* monoclinic KSnBr$_{2}$F (space group P2$_{1}$/m): r²SCAN+rVV10 formation energy relative to the convex hull 0.0 meV/atom, atomisation energy per atom 3.45 eV per atom, mass per unit volume 4.17 g/cm³, DFT+SOC formation energy -1.799 eV per atom
* monoclinic C$_{6}$H$_{4}$CuN$_{2}$O$_{10}$ (space group C2/c): r²SCAN+rVV10 bulk elastic modulus 28 GPa
* Ba3SrCu2 (space group C2/m): r²SCAN+rVV10 elastic stiffness C46 -1.9 GPa
* CeRuB2 (space group Pnma, orthorhombic): r2SCAN electric field gradient V$_{zz}$ at Ru 8.39 ×10²¹ V/m², quadrupole asymmetry parameter for ruthenium 0.42, abs(C$_{Q}$) for Ru 93.3 MHz, highest nuclear quadrupole resonance frequency of ruthenium 27.1 MHz, electric field gradient V$_{zz}$ at B 0.36 ×10²¹ V/m², quadrupole asymmetry parameter for boron 0.86
* cubic K$_{2}$CaNiF$_{6}$ (space group Fm-3m): r²SCAN+U shifted to the HSE06 gap long-wavelength index of refraction 1.45, high-frequency dielectric constant 2.11, refractive index at 589 nm 1.46, Abbe number 92, E$_{onset}$ (direct absorption, α = 1/μm) 6.97 eV, computed offset of the absorption onset above the band gap 0.25 eV
* tetragonal HfTiAs (space group P4/nmm): r2SCAN CIE L* 75, CIE a* 5, b* -1, C*$_{ab}$ 5
* Cu2TiS3 (space group Cmc21): r2SCAN formation energy relative to the convex hull 48 meV/atom, atomisation energy per atom 4.43 eV per atom, mass per unit volume 4.04 g/cm³
* tetragonal Sr$_{2}$RhPt$_{3}$Zn$_{4}$ (space group P-4m2): r2SCAN n(Rh 4d) per atom summed over filled states 8.8, E$_{F}$-referenced center of mass of the occupied Rh 4d partial DOS -1.64 eV, n(Pt 5d) per atom summed over filled states 9.4, E$_{F}$-referenced center of mass of the occupied Pt 5d partial DOS -2.97 eV, n(Zn 3d) per atom summed over filled states 10, E$_{F}$-referenced center of mass of the occupied Zn 3d partial DOS -7.08 eV
* rhombohedral Ga$_{3}$Bi$_{2}$ (space group R-3c): r²SCAN+rVV10 volume 26.5 A^3/atom
* Sr2IrAgC (space group P4/mmm): r2SCAN (remark: metallic, and in good metals electrons carry most of the heat) ratio of bulk modulus to shear modulus 1.95, longitudinal wave velocity 4.12 km/s, transverse elastic wave velocity v$_{t}$ 2.28 km/s, average acoustic velocity 2.54 km/s, Debye temperature θ$_{D}$ 264 K, κ$_{L}$,min 0.59 W/(m K)
* W2FeB2 (space group Immm): r2SCAN highest spin moment in any atom-centred sphere 1.61 Bohr magnetons
* triclinic Zn$_{4}$In$_{2}$Ga$_{5}$ (space group P-1): r2SCAN Drude plasma frequency 6.83 eV, root-mean-square Fermi velocity 10.2 ×10⁵ m/s, interconnect figure of merit ρλ 11.5 ×10⁻¹⁶ Ω m², ħω_p,min 5.79 eV, largest principal plasma frequency 7.99 eV, product of resistivity and electron mean free path along the most favourable axis 8.92 ×10⁻¹⁶ Ω m²
* monoclinic La$_{4}$MgTe$_{7}$ (space group Cm): r²SCAN+rVV10 computed electronic band gap 0.65 eV
* triclinic C$_{11}$H$_{9}$N$_{3}$O (space group P-1): r²SCAN+rVV10 n(N 2p) per atom summed over filled states 3.5, occupied N 2p band center relative to the valence band maximum -4.55 eV
* tetragonal potassium silicide (space group I4$_{1}$/acd): r²SCAN shifted to the HSE06 gap computed offset of the absorption onset above the band gap 0.23 eV, E$_{onset}$ (direct absorption, α = 10/μm) 2.25 eV, α$_{direct}$ at λ = 589 nm 3.6 per μm, η$_{max}$ of an ideal 0.5 μm thick solar cell (direct transitions only) 19.7 %
* triclinic C$_{18}$H$_{14}$Br$_{4}$N$_{2}$O$_{6}$ (space group P-1): HSE06 computed direct gap E$_{g}$^dir 2.96 eV, computed band gap with SOC 2.92 eV
* orthorhombic Ca$_{2}$Rh$_{2}$Cu (space group Immm): r2SCAN electric field gradient V$_{zz}$ at Ca -2.74 ×10²¹ V/m², quadrupole asymmetry parameter for calcium 0.61, abs(C$_{Q}$) for Ca 2.70 MHz, highest nuclear quadrupole resonance frequency of calcium 0.557 MHz, electric field gradient V$_{zz}$ at Rh 2.55 ×10²¹ V/m², quadrupole asymmetry parameter for rhodium 0.95
* Ce5AmP6 (space group C2/m): r²SCAN+rVV10 magnetic moment 0.00 μB/atom
* Ta4ZnSi (space group P4/mcc): r2SCAN absorption cross section per unit volume of a small sphere in water from 400 to 700 nm 12 μm²/μm³, absorption cross section per unit volume of a small sphere in water from 700 to 1350 nm 4.5 μm²/μm³
* Tl2PdI2Br4 (space group C2/m): HSE06 computed electronic band gap 0.72 eV
* monoclinic CsCaTaS$_{4}$ (space group P2$_{1}$/m): r²SCAN+rVV10 electron effective mass 1.60 m₀
* triclinic Sb$_{6}$O$_{5}$F$_{8}$ (space group P1): r²SCAN+rVV10 elastic stiffness C11 67.5 GPa, elastic stiffness C12 14.9 GPa, elastic stiffness C13 13.4 GPa, elastic stiffness C22 19.3 GPa, elastic stiffness C23 10.6 GPa, elastic stiffness C33 28.1 GPa
* monoclinic BiGeTe$_{3}$ (space group P2$_{1}$/m): r²SCAN+rVV10 ΔE$_{f}$ -0.10 eV per atom
* trigonal Cm$_{2}$SiAt$_{2}$ (space group P-3m1): r²SCAN+rVV10 absorptance averaged over the solar spectrum in the opaque limit 72 %, fraction of daylight transmitted by a 10-nm-thick film 58 %, spectral width of the indefinite-permittivity range 0.00 eV, ⟨ε$_{2}$^inter⟩ (800–2500 nm) 5.9
* Pd3Si (space group I-4): r2SCAN ⟨ε$_{2}$^inter⟩ (800–2500 nm) 40
* hexagonal YAu$_{2}$Zn$_{3}$ (space group P6/mmm): r2SCAN electric field gradient V$_{zz}$ at Y 7.13 ×10²¹ V/m², quadrupole asymmetry parameter for yttrium 0.00, electric field gradient V$_{zz}$ at Zn 4.18 ×10²¹ V/m², quadrupole asymmetry parameter for zinc 0.97, abs(C$_{Q}$) for Zn 12.3 MHz, highest nuclear quadrupole resonance frequency of zinc 3.28 MHz
* La4Bi2SbAs (space group P2/m): r²SCAN+rVV10 (remark: metallic, and in good metals electrons carry most of the heat) ratio of bulk modulus to shear modulus 1.71, longitudinal wave velocity 3.81 km/s, transverse elastic wave velocity v$_{t}$ 2.18 km/s, average acoustic velocity 2.43 km/s, Debye temperature θ$_{D}$ 223 K, κ$_{L}$,min 0.43 W/(m K)
* C11H11CdNO5 (space group P-1): r²SCAN+rVV10 shifted to the HSE06 gap E$_{onset}$ (direct absorption, α = 1/μm) 4.57 eV, computed offset of the absorption onset above the band gap 0.13 eV, E$_{onset}$ (direct absorption, α = 10/μm) 4.74 eV, α$_{direct}$ at λ = 589 nm 0.00 per μm, η$_{max}$ of an ideal 0.5 μm thick solar cell (direct transitions only) 0.0 %
* orthorhombic NiPd$_{5}$Zn$_{6}$ (space group Cmmm): r2SCAN real permittivity ε′ at 633 nm -7.3, imaginary permittivity ε″ at 633 nm 12
* monoclinic AgAuSe$_{2}$ (space group C2/m): r2SCAN ΔE$_{f}$ -0.14 eV per atom
* YPd5Ge2 (space group Immm): r2SCAN rigidity modulus 45.8 GPa, Young's modulus 124 GPa, transverse contraction ratio 0.36, mass per unit volume 9.34 g/cm³, bulk modulus of elasticity 142 GPa, universal anisotropic index 0.50
* Nd3Sb5O12 (space group I-43m): r2SCAN m*$_{DOS}$ (electrons) 12 m₀, N$_{C}$ (300 K) 1e+21 cm^-3, ΔE to next CB 0.00 eV, effective hole mass 5.9 m₀, m$_{dh}$* 11 m₀, valence-band effective DOS at room temperature 9.1e+20 cm^-3